HfCo₆Ga₅ (010) [Cmmm], 18.3 Å film; r2SCAN; vacuum work function: 4.8 eV
Pb₈Te, thin (001)-oriented layer, about 10 Å thick, with Sn for the outermost Pb; PBEsol; N(E) within ~0.2 eV of E_F: 0.523 states/eV per atom